With r²SCAN+rVV10, we obtain for the reaction O-Ga(NMe2)2* + H2O → O-Ga(NMe2)(OH)* + HNMe2 (co-reactant's ligand exchange; following O-H* + Ga(NMe2)3 → O-Ga(NMe2)2* + HNMe2; the grafted Ga is bonded to two O of the surface) on bixbyite In2O3(111) ALD starting surface with 3.4 bridging hydroxyls (OH) per nm² (slab model with a 1.78 nm² lateral cell) (remark: this method missed its lab check on barriers; a higher saddle may lie on the way; the barrier may be largely the molecule's release from another site) a forward reaction barrier from the adsorbed state of 1.55 eV, an ETS relative to separated reactants of 0.27 eV and a ΔE‡_rev (adsorbed products) of 1.37 eV. With HSE06, we obtain for a vacant Ga site adjacent to interstitial H in cubic GaP (charge 0, spin 1, about C3v symmetry, nucleus: P with 3 Ga at 2.34 to 2.36 Å, with the most spin, mean of 3 alike) a N↑ − N↓ in the atom's Voronoi cell of 0.441 electrons, an atomic s spin population ρs (PAW sphere) of 0.024 electrons and a Np↑ − Np↓ in the atom's PAW sphere of 0.242 electrons. With harmonic transition-state theory on optB88-vdW//rev-vdW-DF2, we obtain for the reaction RhCl(PF3)2* + B* → Rh(PF3)2* + BCl* on Rh(111) precovered with 23.5 B per nm² (slab area 1.57 × 10⁻¹⁴ cm² per cell) (remark: the same calculation in rev-vdW-DF2 missed its lab check on clean surfaces' barriers; the surface itself rearranges; a bond is so stretched that an adsorbate may be little more than its pieces; the layer rearranges into a higher form than its reference, and a lower one may exist; it may split as it lands; the layer has a lower arrangement that the search missed; the barrier may be far too high, as the path may not begin at the reactant's lowest pose; the search may have missed a lower arrangement of the layer; may be too fast, as any rise to the separated fragments isn't counted) a lg(kf/s⁻¹) at 200 °C, site-normalised, unit coverages of -2.6, a lg(kf/s⁻¹) at 300 °C, site-normalised, unit coverages of 0.1 and a lg(kf/s⁻¹) at 400 °C, site-normalised, unit coverages of 1.9. With transition-state theory with Eckart tunneling on PW6B95-D3(BJ)//ωB97X-D3(BJ), we obtain for the gas-phase oxidative addition IrCp + CH3OH → IrH(CH3O)Cp (remark: the same calculation in ωB97M-V missed its lab check on rates; needs a change of spin, so may be far slower; another path, which needs no crossing of spins, may set the rate; overstated, as the saddle lies below the reactants; may be far slower at low pressure; strong spin-orbit coupling is left out) a log10 of the HPL rate coefficient (cm³ molecule⁻¹ s⁻¹) on the singlet PES at 100 °C of -9.4, a log10 of the HPL rate coefficient (cm³ molecule⁻¹ s⁻¹) on the singlet PES at 200 °C of -9.4, a log10 of the HPL rate coefficient (cm³ molecule⁻¹ s⁻¹) on the singlet PES at 300 °C of -9.7 and a log10 of the HPL rate coefficient (cm³ molecule⁻¹ s⁻¹) on the singlet PES at 400 °C of -10.3. Calculations on a Zn atom (neighbours O at 1.85, 1.87 and 2.02 Å; nearest metal Zn at 2.80 Å; 2.31 Å from the defect) at an O vacancy (charge +2; the missing O was bonded to 1 Ga and 3 Zn; nearest metals Ga at 2.1 Å, Zn at 2.3 Å, Zn at 2.4 Å, Zn at 2.5 Å and Zn at 3.2 Å) in amorphous Ga-Zn oxide (Ga:Zn = 1:2) with LAK on r²SCAN geometries (remark: such values missed their lab check; a learned potential made the glass) yield a C_Q (e²qQ/h) of ⁶⁷Zn of 46.8 MHz and an asymmetry parameter η of the electric field gradient tensor of 0.74. Calculations on substitutional W on the Hf site adjacent to interstitial H in monoclinic HfO2 (spin-polarized, total moment 2 μB at charge state -1 and 1 μB at charge state -2, not the lowest-energy structure but a metastable one at charge state -1) with r2SCAN (remark: this method missed its lab check) yield a (2−/−) CTL above the VBM of 4.15 eV and a (2−/−) CTL below the CBM of 0.44 eV. With LC-ωPBE-D3(BJ)/SMD//B3LYP-D4, we obtain for the aqueous cleavage of the Al-As bond of AlCl2(H2O)-AsH2 (a cluster model of AlAs) by H3PO4 (3 further explicit waters, etchant at 1 mol/L, a path on which the metal first binds the new group) (remark: this method missed its lab check; includes the metal's uptake of water; the metal may hold too few waters) a relative Gibbs energy of the pre-reactive complex (25 °C, separated reactants as zero) of -7.4 kJ mol⁻¹, a ΔG(TS1) vs. separated reactants (H transfer, 25 °C) of 5.3 kJ mol⁻¹, a G(INT1) − G(separated reactants), intact bond, metal with no new group other than water, 25 °C of -74.7 kJ mol⁻¹, a G_rel(TS2) at 25 °C (Al–O bond making, isolated reactants = 0) of -25.1 kJ mol⁻¹, a ΔG(separated reactants → Int2) at 25 °C, with the bond still intact and a new ligand other than water on the metal of -96.5 kJ mol⁻¹ and a Gibbs energy ΔG of the Al–As bond-breaking transition state TS3 at 25 °C referenced to infinitely separated reactants of -85.9 kJ mol⁻¹. With RPBE//rev-vdW-DF2, we obtain for the elementary step N2H4* ⟶ NH2NH* + H* on a Ru(0001) surface precovered with 1,5-cyclooctadiene at 1.3 nm⁻² (1.59 nm² cell, cod: 1,5-cyclooctadiene) (remark: the clean surface's cell may differ in width) an ETS(covered) − ETS(clean), both relative to the gas phase of 0.34 eV. Calculations on the reaction O-AlEt2* + H2 → O-AlHEt* + C2H6 (co-reactant's ligand exchange; following O-H* + AlEt3 → O-AlEt2* + C2H6; the grafted Al is bonded to one O and one OH of the surface) on α-cristobalite SiO2(101) with a single-silanol density of 4.9 nm⁻² (simulation box cross-sectional area: 1.63 nm2) with r²SCAN+rVV10 (remark: not checked against measurements; includes a rearrangement after desorption) yield an energy cost of releasing the product molecule from the surface into the gas phase of -0.36 eV. Calculations on the gas-phase ligand exchange Ir(hfac)(CO)2 + Zn(C2H5)2 → Ir(C2H5)(CO)2 + Zn(C2H5)(hfac) (hfac: hexafluoroacetylacetonate) with PBE0-D3(BJ)//ωB97X-D3(BJ) (remark: not checked against measurements) yield a heat of reaction ΔH at 298 K of 9.0 kJ mol⁻¹. With r²SCAN+rVV10, we obtain for an O vacancy near the interface of orthorhombic Hf0.5Zr0.5O2(100) on amorphous SiO2 (1.8 Å into the amorphous SiO2 from interface 1, total charge 0, reaction: Si-Si + HF → Si-F + H-Si) (remark: one path at one site in one model; an end point may not be fully relaxed; may include a change elsewhere in the stack; the path dips below its end; the products have a lower arrangement; not checked against measurements) an ETS − EFS of 1.71 eV and a ΔE_rxn of -0.04 eV. Calculations on an In atom (bonded to 5 O at 2.03 to 2.28 Å) in amorphous InGaZnO4 (cooled at 3 K/ps) (defect-free, quenched sample 6) with LAK on r²SCAN geometries (remark: such values missed their lab check, which had only other elements; a learned potential made the glass) yield a C_Q (e²qQ/h) of ¹¹⁵In of 58 MHz. Calculations on substitutional Ba on the Zr site in m-ZrO2 (charge -1, spin 1/2, about C1 symmetry, nucleus: Zr with 7 O at 2.05 to 2.23 Å, 2.19 Å from the atom with the most spin) with DD-PBE0 on HSE06 geometries (remark: this charge is never the stable one; the isotropic part lacks core polarization) yield an anisotropic component (A∥ − A_iso)/2 of the ⁹¹Zr hyperfine tensor of 0.28 MHz. With r²SCAN on HSE06 geometries, we obtain for substitutional Mg on the Al site adjacent to substitutional Y on the Al site in 2H-AlN (charge +1, spin 1, about C1 symmetry, nucleus: Al with 4 N at 1.85 to 1.91 Å, 1.91 Å from the atom with the most spin) a ²⁷Al nuclear quadrupole coupling constant (NQCC) of 6.14 MHz and a N↑ − N↓ in the atom's Voronoi cell of -0.004 electrons. With HSE06, we obtain for interstitial Zn in Ga3AlP4 in P-43m (an ordered alloy) (remark: a further charge may be stable; a lower state may be missing; this method missed its lab check) a most positive thermodynamically stable charge state of 2 e. With rev-vdW-DF2, we obtain for the band of the symmetric Mo-O stretch of O bonded to C and two Mo (mixed with the symmetric Mo-C stretch of C bonded to three Mo, O and W; one mode per cell) at the reacting site after the step W(CO)6 → W(CO)5* + CO* on clean Mo(110) surface (computational cell 1.1 nm² in area) (remark: not checked against measurements; the product may have lower forms) an absolute IR intensity A per cell (E-field perpendicular to the surface) of 0.0 km/mol.